compound & symmetry & theory & result & observed \\
\hline
Cs2AsP2 & Fmmm & r2SCAN+rVV10 & density 3.69 g cm⁻³; energy relative to competing phases 14 meV per atom; cohesive energy 2.94 eV atom⁻¹ & - \\
Ba2LaO3 & Immm, No. 71 & DFT (r2SCAN) & density 6.53 g cm⁻³; energy relative to competing phases 60 meV per atom; cohesive energy 5.62 eV atom⁻¹; N(E_F) 0.27 per eV per atom & - \\
HfSe2Cl2 & C2/m, No. 12 & r2SCAN+rVV10 & density 5.54 g cm⁻³; energy relative to competing phases 16 meV per atom; cohesive energy 4.48 eV atom⁻¹ & - \\
BaSr4O5 & R3m, No. 160 & DFT (r2SCAN) & density 5.30 g cm⁻³; energy relative to competing phases 30 meV per atom; cohesive energy 5.24 eV atom⁻¹ & - \\
Ti3Al2Bi & P4/nmm, No. 129 & DFT (r2SCAN) & density 5.59 g cm⁻³; energy relative to competing phases 139 meV per atom; cohesive energy 4.16 eV atom⁻¹; N(E_F) 0.50 per eV per atom & - \\
Cs3RbTlAl3S8 & P-1, No. 2 & DFT (r2SCAN) & density 3.66 g cm⁻³; energy relative to competing phases 11 meV per atom; cohesive energy 3.81 eV atom⁻¹ & - \\
Sr3MgSi2O8 & C2/c & DFT (r2SCAN) & density 4.37 g cm⁻³; energy relative to competing phases -7 meV per atom; cohesive energy 6.06 eV atom⁻¹ & - \\
Cu14MgHg6In13BS35 & P1 & r2SCANh & density 5.24 g cm⁻³; energy relative to competing phases 26 meV per atom & - \\
GdMgAlO4 & P21/c, No. 14 & DFT (r2SCAN) & density 6.27 g cm⁻³; energy relative to competing phases 136 meV per atom; cohesive energy 6.23 eV atom⁻¹ & - \\
CaGeAs & P4/nmm & r2SCAN+rVV10 & density 4.34 g cm⁻³; energy relative to competing phases 105 meV per atom; cohesive energy 3.87 eV atom⁻¹; N(E_F) 0.26 per eV per atom & - \\
NaTa7W10Sb2 & P4/mmm, No. 123 & DFT (r2SCAN) & density 15.70 g cm⁻³; energy relative to competing phases 48 meV per atom; cohesive energy 7.20 eV atom⁻¹; N(E_F) 0.33 per eV per atom & - \\
CsLa2Y2Te5 & R-3m, No. 166 & r2SCAN+rVV10 & density 5.87 g cm⁻³; cohesive energy 4.76 eV atom⁻¹; N(E_F) 0.477 per eV per atom & - \\
Ag & Fm-3m, No. 225 & DFT (r2SCAN) & density 10.36 g cm⁻³; energy relative to competing phases 2 meV per atom; cohesive energy 2.87 eV atom⁻¹; N(E_F) 0.26 per eV per atom & density 10.5 g/cm³ (bulk), cohesive energy 2.96 eV per atom (0 K) \\
B4AsP3 & Pmn21, No. 31 & r2SCAN+rVV10 & density 3.63 g cm⁻³; energy relative to competing phases 20 meV per atom; cohesive energy 5.24 eV atom⁻¹ & - \\
PbCu4Co6Mn2O16 & C2/m & r2SCAN+U & density 6.07 g cm⁻³ & - \\
NdScNi & Pnma & BEEF-vdW & density 6.08 g cm⁻³; N(E_F) 0.95 per eV per atom & - \\
Cu2AuV3O12 & C2/c, No. 15 & r2SCAN+U & density 4.11 g cm⁻³; energy relative to competing phases 98 meV per atom & - \\
Pb15RhS32 & C2, No. 5 & hybrid DFT (HSE06) & density 6.14 g cm⁻³ & - \\
TaNbO4F2 & Pnma, No. 62 & r2SCAN+rVV10 & density 5.28 g cm⁻³; energy relative to competing phases 12 meV per atom; cohesive energy 6.71 eV atom⁻¹ & - \\
Mg2Ni2Ta2O9 & P-3c1, No. 165 & r2SCAN+U & density 6.96 g cm⁻³; energy relative to competing phases 16 meV per atom & - \\
V2O5 & I4/m, No. 87 & DFT (r2SCAN) & density 2.55 g cm⁻³; energy relative to competing phases 39 meV per atom; cohesive energy 5.80 eV atom⁻¹ & V2O5 (Pmmn): cohesive energy 5.6292 eV per atom (0 K); V2O5 (orthorhombic, Pmmn): density 3.35 g/cm³ \\
BaSc3Os2Ge & P4/nmm, No. 129 & DFT (r2SCAN) & density 7.88 g cm⁻³; energy relative to competing phases 29 meV per atom; cohesive energy 5.47 eV atom⁻¹; N(E_F) 0.55 per eV per atom & - \\
PbHg6Al8Te20 & I-4 & DFT (r2SCAN) & density 5.89 g cm⁻³; energy relative to competing phases 31 meV per atom; cohesive energy 2.68 eV atom⁻¹ & - \\
HfVB4 & Immm, No. 71 & DFT (r2SCAN) & density 8.42 g cm⁻³; energy relative to competing phases 77 meV per atom; cohesive energy 6.81 eV atom⁻¹; N(E_F) 0.26 per eV per atom & - \\